First-principles data

Ta2Mo (No. 123); r2SCAN; shear modulus 64.4 GPa; Young's modulus 176 GPa; Poisson ratio 0.37; density 14.8 g/cm³; hydrostatic bulk modulus 224 GPa; universal anisotropy index 0.36
C8H10MnN12 (No. 2); r²SCAN+rVV10; shear modulus 7.9 GPa; Young's modulus 20.6 GPa; Poisson ratio 0.30; density 1.77 g/cm³; hydrostatic bulk modulus 14.0 GPa; universal anisotropy index 7.8
FeCoP2 (No. 11); r2SCAN; shear modulus 143 GPa; Young's modulus 350 GPa; Poisson ratio 0.23; density 6.56 g/cm³; hydrostatic bulk modulus 214 GPa; universal anisotropy index 0.08
stillwellite (CeSiBO5) (No. 144); r²SCAN+U; shear modulus 73.6 GPa; Young's modulus 191 GPa; Poisson ratio 0.30; density 4.73 g/cm³; hydrostatic bulk modulus 155 GPa; universal anisotropy index 0.04; vs experimental value: density = 4.61 g/cm³ (stillwellite)
Sc4InS2 (No. 63); r2SCAN; shear modulus 47.3 GPa; Young's modulus 120 GPa; Poisson ratio 0.27; density 4.13 g/cm³; hydrostatic bulk modulus 86.3 GPa; universal anisotropy index 0.71
MgNbMn4 (F-43m); r2SCAN; shear modulus 73.5 GPa; Young's modulus 158 GPa; Poisson ratio 0.08; density 6.42 g/cm³; hydrostatic bulk modulus 62.3 GPa; universal anisotropy index 0.06
Zr4IrPt (No. 124); r2SCAN; shear modulus 31.6 GPa; Young's modulus 88.3 GPa; Poisson ratio 0.40; density 10.3 g/cm³; hydrostatic bulk modulus 142 GPa; universal anisotropy index 1.3
GeTe2 (No. 122); r²SCAN+rVV10; shear modulus 9.6 GPa; Young's modulus 24.1 GPa; Poisson ratio 0.26; density 5.36 g/cm³; hydrostatic bulk modulus 12.0 GPa; universal anisotropy index 11
La2Cu4AsP3 (No. 115); r2SCAN; shear modulus 44.1 GPa; Young's modulus 116 GPa; Poisson ratio 0.32; density 6.77 g/cm³; hydrostatic bulk modulus 108 GPa; universal anisotropy index 0.49
GdPd2Ge (Pnma); r2SCAN; shear modulus 41.0 GPa; Young's modulus 111 GPa; Poisson ratio 0.35; density 9.93 g/cm³; hydrostatic bulk modulus 123 GPa; universal anisotropy index 0.30
SrYAuSe3 (No. 63); r²SCAN+rVV10; shear modulus 18.7 GPa; Young's modulus 50.4 GPa; Poisson ratio 0.35; density 6.75 g/cm³; hydrostatic bulk modulus 54.7 GPa; universal anisotropy index 5.1
Ta4Rh5Sb5 (No. 82); r2SCAN; shear modulus 62.6 GPa; Young's modulus 166 GPa; Poisson ratio 0.33; density 10.6 g/cm³; hydrostatic bulk modulus 158 GPa; universal anisotropy index 0.14
beta-AgIO3; r²SCAN+rVV10; shear modulus 15.8 GPa; Young's modulus 42.4 GPa; Poisson ratio 0.34; density 6.24 g/cm³; hydrostatic bulk modulus 41.9 GPa; universal anisotropy index 0.71; vs experimental value: AgIO3 (orthorhombic, Pca21): density = 5.89 g/cm³
In3GaBi (No. 11); r²SCAN+rVV10; shear modulus 7.1 GPa; Young's modulus 20.1 GPa; Poisson ratio 0.41; density 7.80 g/cm³; hydrostatic bulk modulus 38.3 GPa; universal anisotropy index 14
Y2BeO4 (No. 62); r2SCAN; shear modulus 64.3 GPa; Young's modulus 163 GPa; Poisson ratio 0.27; density 4.58 g/cm³; hydrostatic bulk modulus 111 GPa; universal anisotropy index 0.59
Ge2SiSe4 (P21/c); r²SCAN+rVV10; shear modulus 11.9 GPa; Young's modulus 29.6 GPa; Poisson ratio 0.24; density 4.50 g/cm³; hydrostatic bulk modulus 18.8 GPa; universal anisotropy index 0.97
SrMnRhAs2 (No. 119); r2SCAN; shear modulus 30.0 GPa; Young's modulus 78.7 GPa; Poisson ratio 0.31; density 6.50 g/cm³; hydrostatic bulk modulus 67.8 GPa; universal anisotropy index 0.57
Sc4AsSe3 (Cmmm); r2SCAN; shear modulus 50.6 GPa; Young's modulus 127 GPa; Poisson ratio 0.25; density 4.98 g/cm³; hydrostatic bulk modulus 86.3 GPa; universal anisotropy index 0.94
Ba2Zn3InGa4 (No. 115); r2SCAN; shear modulus 34.4 GPa; Young's modulus 84.5 GPa; Poisson ratio 0.23; density 6.28 g/cm³; hydrostatic bulk modulus 51.9 GPa; universal anisotropy index 0.43
VWMo4 (Cmmm); r2SCAN; shear modulus 123 GPa; Young's modulus 320 GPa; Poisson ratio 0.30; density 11.2 g/cm³; hydrostatic bulk modulus 270 GPa; universal anisotropy index 0.25
Eu8In3 (No. 2); r2SCAN; shear modulus 13.9 GPa; Young's modulus 34.8 GPa; Poisson ratio 0.25; density 6.71 g/cm³; hydrostatic bulk modulus 23.4 GPa; universal anisotropy index 0.54
Ta2MoRh (No. 225); r2SCAN; shear modulus 105 GPa; Young's modulus 276 GPa; Poisson ratio 0.32; density 14.4 g/cm³; hydrostatic bulk modulus 250 GPa; universal anisotropy index 0.02
Hf3MnRh2 (No. 123); r2SCAN; shear modulus 70.2 GPa; Young's modulus 187 GPa; Poisson ratio 0.33; density 13.2 g/cm³; hydrostatic bulk modulus 186 GPa; universal anisotropy index 0.18
HfNiIrPt (No. 47); r2SCAN; shear modulus 127 GPa; Young's modulus 325 GPa; Poisson ratio 0.28; density 17.5 g/cm³; hydrostatic bulk modulus 243 GPa; universal anisotropy index 0.29